Simulation summary

polar orthorhombic ZrO₂ (space group Pca2_1) with 3.12% of the cations replaced by La and 3.12% by V, zero stress, single Zr₃₀LaVO₆₄ SQS, homogeneous polarization switching via the tetragonal phase / HSE06 on r2SCAN+rVV10 geometries / computed band gap (at the transition state) 3.64 eV
bilayer of HfSSe (S-Hf-Se from the bottom) on HfSSe (Se-Hf-S from the bottom) with its upper layer shifted 5/6 of the cell's long diagonal from AcB BaC stacking, sites lettered from the bottom, anions in capitals, AcB CbA is at 1/3 / r2SCAN+rVV10 (remark: not checked against measurements) / energy relative to AcB CbA stacking 27.50 meV per unit cell / interlayer spacing between the facing atomic planes 3.353 Å
Ta2C (P-3m1), B trapped at a vacancy of Ta, B next to 1 C and 4 Ta / RPBE on rescaled r2SCAN geometries (remark: not checked against measurements) / binding energy of interstitial B to the vacancy (positive if they attract, without zero-point energy) 1.16 eV / binding energy of interstitial B to the vacancy (positive if they attract, with zero-point energy from r2SCAN) 1.20 eV
abstraction reaction SiH(CH₃)₃ + Cl → Si(CH₃)₃ + HCl in the gas phase / ωB97M-V//ωB97X-D3(BJ) (remark: this method missed its lab check on activation energies; the saddle lies below the separated products) / activation enthalpy at 298 K (from separated reactants, doublet path) -56.8 kJ/mol
quartz (SiO₂) (P3₂21, No. 154), aluminum-germanium pair (AlSi–GeSi), net spin moment: 2 μB for charge +1, 1 μB for charge 0, metastable defect configuration for charge +1 / r2SCAN (remark: the pair isn't bound at some charges; one charge would lose its carrier to a band; depends on the cell's size; such energies were too low in their lab check) / vertical emission energy if radiative (electron capture at charge +1) 6.42 eV / vertical photoionization energy (hole release from charge +1) 0.19 eV
hydrogen interstitial close to the amorphous La₂O₃/amorphous HfO₂ interface, 6.3 Å from interface 2 in a-La₂O₃, bonded to 1 O for q = +1 and to 4 La for q = -1 / TASK (remark: one site in one model; its depth differs with its charge; the same calculation in HSE06 missed its lab check) / transition level above valence band of amorphous La2O3 (+1/-1) 2.44 eV
O atom in an interstitial position near the boundary between orthorhombic Hf₀.₅Zr₀.₅O₂(100) and amorphous Al₂O₃, 4.7 Å into the orthorhombic Hf0.5Zr0.5O2 from interface 2, bonded to 1 Hf + 2 Zr at charge 0, bonded to 2 Hf + 2 Zr at charge -2 / TASK (remark: one site in one model; a metastable level in HSE06; the defect moves or rebonds away from this site; its depth differs with its charge; the same calculation in HSE06 missed its lab check) / transition level above valence band of orthorhombic Hf0.5Zr0.5O2 (0/-1) 1.99 eV / transition level above valence band of orthorhombic Hf0.5Zr0.5O2 (-1/-2) 1.12 eV
Mo(C₆H₆)₂ adsorbed on the Mo/N-terminated (001) surface of β-Mo₂N / RPBE//rev-vdW-DF2 (remark: the same calculation in rev-vdW-DF2 missed its lab check; an adsorbed state has a lower form, perhaps behind a barrier) / adsorption energy (negative if bound) 0.29 eV
cubic BN (F-43m, No. 216), magnesium-magnesium pair (MgB–MgB), charge 0, spin 1, about C2v symmetry, nucleus: B with 4 N at 1.47 to 1.59 Å, 1.47 Å from the atom with the most spin, mean of 2 alike / HSE06 (remark: probably depends on the cell's size; the sign means little, as η is near 1) / quadrupole coupling eQVzz/h of ¹¹B 0.46 MHz / field-gradient asymmetry η 0.91
diamond cubic Si (Fd-3m), As on Si's site next to Te on Si's site, net spin 1 μB at charge +2 and 0 μB at charge +1 / HISS (remark: it has rearranged away from the named sites; the pair isn't bound at some charges; such values missed their lab check) / relaxation energy (charge +2, from the geometry of charge +1) 0.45 eV / relaxation energy (charge +1, from the geometry of charge +2) 0.29 eV
polar orthorhombic Hf₀.₇₅Zr₀.₂₅O₂ (space group 29) with cation-site Ga at 6.25% and compensating O vacancies on 1.56% of the O sublattice, stress-free, single Hf₂₃Zr₇Ga₂O₆₃ special quasirandom structure, lowest-barrier path found without constraints for polarization reversal in 32 formula units / HSE06 on r2SCAN+rVV10 geometries (remark: not checked against measurements; the saddle is unconfirmed) / switching barrier 28.6 meV per formula unit
clean m-ZrO₂(-111), surface Zr atom (bonded to 5 O, and to C of the adsorbate; 1.0 Å below the adsorbate-free surface's top heavy atom) beside reacted CF2 (split into CF (on O and Zr) and F (on Zr)), coverage 0.75 × 10¹⁴ cm⁻² / HSE06 ΔSCF on r2SCAN+rVV10 geometries (remark: its lab check passed, but had no case like this; other products may be lower; less sure for a transition metal in a compound) / core-level Zr 3d5/2 binding-energy shift (relative to the substrate's own line) -0.03 eV